First-principles data

Compound & System & Functional & Remark & Result \\
\hline
reaction MoF$_5$* + Si* → MoF$_4$* + SiF* on Si-terminated Mo$_3$Si(110) precovered with 8.9 Si per nm² & slab cell with a surface area of 1.35 nm² & RPBE//rev-vdW-DF2 & the clean surface's value is doubtful; only an estimate, as no saddle converged & transition-state destabilisation relative to the clean surface, both energies referenced to the gas (positive = less stable) 0.34 eV \\
clean InAs(110) surface & etch step *AsH + HF(g) → F (on 1 In) + *AsH-H (HF splitting its H-F bond; once the site has reacted with 1 HF), A$_{cell}$ = 1.57 nm² & HSE06-D3(BJ)//r2SCAN+rVV10 & not checked against measurements; a higher saddle may lie on the way; the product is barely a minimum; the saddle covers only a later part of the step; the saddle covers only part of the step & reverse barrier 0.05 eV \\
vapor-phase protolysis SiCl(CH$_3$)$_2$(N(CH$_3$)$_2$) + HCl → SiCl$_2$(CH$_3$)(N(CH$_3$)$_2$) + CH$_4$ & - & r2SCAN-D4//ωB97X-D3(BJ) & - & reaction enthalpy ΔH$_r$ (298 K) -101.0 kJ/mol \\
H interstitial at the Σ5 (310)[001] symmetric tilt GB in fcc Cu & boundary area 0.20 nm² per hydrogen atom, laterally clamped tension normal to the boundary at 0 K, bicrystal with 40 sites, least width 3.6 Å, boundary spacing 12 Å, clean bicrystal length as gauge length, tension counted positive & DFT (r2SCAN) & not fully relaxed & normal stress at 21% elongation 8.6 GPa \\